Simulation summary

Q: What does DD-r2SCANH give for the point defect Cd_Mg in alpha-Mg2C3 (1-in-16 replacement)?
A: The calculated largest gap near E_F is 2.945 eV and the calculated energy gap between occupied and unoccupied states is 2.945 eV.

Q: What does PET-MAD-S 1.6+D3(BJ) (machine-learned potential) give for Al3InSe10 (P1)?
A: The cell volume per atom is 25.9 A^3/atom.

Task: estimate the PBEsol result for Y3Pt2PdIn2Sn (Amm2, No. 38).
Answer: ΔE_f -1.04 eV per atom

Q: What does PBEsol give for a TiNbSi4(1 1 0) slab (F222, No. 22) (4.1-Å-thick slab) (remark: doubtful)?
A: The mean density of states in a window of roughly ±0.2 eV centred on E_F is 0.749 states/eV per atom.

Task: estimate the PBEsol result for the point defect In_Rh× in RhIn2 (I4/mcm, No. 140) (Rh-rich environment, 24 atoms per supercell).
Answer: defect formation energy 2.41 eV

Task: estimate the r2SCAN result for the (110) surface of Ti2GeSi3 (Pmm2) (4.5 Å film).
Answer: mean density of states in a window of roughly ±0.2 eV centred on E_F 0.535 states/eV per atom

Task: estimate the rev-vdW-DF2 result for BaPdGa (P63/mmc).
Answer: mean density of states in a window of roughly ±0.4 eV centred on E_F 0.779 states/eV per atom, G_H 9.33 GPa, Young's modulus (Voigt–Reuss–Hill average) 26.30 GPa, stiffness matrix element C11 72.42 GPa, stiffness matrix element C12 59.84 GPa and stiffness matrix element C13 33.55 GPa

Q: What does PBEsol give for As substituting for P in BaMnP2S8 (P-3) (1 in 6)?
A: The cell spin magnetic moment is 9 μ_B and the maximum spin magnetic moment on a single atom is 2.471 μ_B.

Q: What does TM give for a (100) film of CrB (about 9 Å thick)?
A: The calculated band gap is 0.00 eV.

Q: What does r2SCAN+D3(BJ) give for the point defect Ge_P (site 2 of 2) in CsSiP2O7F (P2_1, No. 4) (1-in-8 replacement)?
A: The cell spin magnetic moment is 1 μ_B and the maximum spin magnetic moment on a single atom is 0.636 μ_B.

Q: What does LDA give for MgY2CrB (P4/mmm)?
A: The mean density of states in a window of roughly ±0.4 eV centred on E_F is 0.941 states/eV per atom, the degree of spin polarisation around E_F is -20.14 % and the maximum spin magnetic moment on a single atom is 2.373 μ_B.

Task: estimate the r2SCAN result for a neutral H interstitial in KMnSbCl6 (P312) (27-atom cell).
Answer: maximum atomic displacement in the host lattice 0.975 angstrom

Q: What does PBEsol give for the point defect V_S× in TiCu3S4 (I-42m, No. 121) (32 atoms per supercell, pure elements as reference)?
A: The defect formation energy is 1.93 eV.

Q: What does rVV10 give for SrTl2O2 (R-3m)?
A: The G_H is 19.96 GPa, the Young's modulus (Voigt–Reuss–Hill average) is 51.33 GPa, the stiffness matrix element C11 is 87.17 GPa, the stiffness matrix element C12 is 36.37 GPa and the stiffness matrix element C13 is 23.18 GPa.

Task: estimate the HSE12 result for a pyrite-type ZnO2(0 0 1) slab (9.8-Å-thick slab) (remark: doubtful: it includes the strain energy of another functional's geometry).
Answer: γ_surf 0.67 J/m²

Task: estimate the HSE06+D3(BJ) result for the point defect Se_As in TeAsI (C2/m, No. 12) (1-in-12 replacement).
Answer: calculated energy gap between occupied and unoccupied states 0.000 eV

Task: estimate the MACE-MPA-0 (machine-learned potential) result for Li2B2Se3S (C2, No. 5).
Answer: bulk modulus K 57 GPa

Q: What does PBEsol give for the point defect Bi_Pt× (site 4 of 4) in Pt9Sn2Bi (P4/mmm, No. 123) (24-atom simulation cell)?
A: The mean density of states in a window of roughly ±0.4 eV centred on E_F is 0.542 states/eV per atom.

Q: What does r2SCAN give for Mg4Ag3 (I4/mmm, No. 139)?
A: The cell volume per atom is 18.6 A^3/atom.

Task: estimate the r2SCAN result for the (010) surface of Na2UO3 (C2/m) (5.1 Å film).
Answer: conduction band minimum below the vacuum level 1.81 eV

Task: estimate the r2SCAN result for Ba6Hf3ZrO14 (Amm2, No. 38) (remark: doubtful).
Answer: directionally averaged hole effective mass (harmonic mean) 1.467 m_0

Q: What does PBEsol give for the point defect V_S× (2-fold site) in Tl2Sn2S3 (C2/c, No. 15) (28 atoms per supercell, pure elements as reference)?
A: The defect formation energy is 1.96 eV.

Q: What does r2SCAN+D3(BJ) give for a sheet of SbS2 (C2/m, No. 12) (number of layers: 2)?
A: The cleaving energy is 0.53 J/m².

Task: estimate the r2SCAN result for a Sc2PBi(11-20) slab (R-3m, No. 166) (9.5-Å-thick slab).
Answer: mean density of states in a window of roughly ±0.2 eV centred on E_F 0.465 states/eV per atom

Q: What does r2SCAN give for a Li2InSbSe4(1 0 0) slab (I-4m2, No. 119) (11.1-Å-thick slab)?
A: The ionization energy is 4.80 eV.

Task: estimate the SevenNet-l3i5 (machine-learned potential) result for Co substituting for Ni in Mo3Ni (Pm-3n) (1 in 8).
Answer: ΔE_sub 0.31 eV

Q: What does PBEsol+D3 give for a Cs2SnCl3Br(1 0 0) slab (I4mm, No. 107) (5.5-Å-thick slab) (remark: doubtful: it includes the strain energy of another functional's geometry)?
A: The γ_surf is 0.21 J/m².

Task: estimate the BEEF-vdW result for the point defect V_Pd× (site 2 of 2) in TiPd6Ni (P4/mmm, No. 123) (32-atom simulation cell) (remark: doubtful: the cells may be in different spin or electronic states, so their differences needn't come from the stated change).
Answer: cell spin magnetic moment 2.535 μ_B

Q: What does optB86b-vdW give for MgNb3O8 (Cm, No. 8)?
A: The mean density of states in a window of roughly ±0.4 eV centred on E_F is 0.242 states/eV per atom.

Q: What does r2SCAN+SOC give for the point defect Tl_In (11-fold site) in SrAg6In4 (P3, No. 143) (1-in-12 replacement) (remark: doubtful: it includes the strain energy of another functional's geometry)?
A: The ΔE_sub is 0.36 eV.

Q: What does HSE06 give for the (0 0 1) face of tolovkite (IrSbS) (P2_13, No. 198) (15.1-Å-thick slab)?
A: The conduction band minimum below the vacuum level is 4.29 eV.

Q: What does HSE06 give for a PdCrO4(1 1 0) slab (I4_1md, No. 109) (6.7-Å-thick slab)?
A: The ionization energy is 7.79 eV.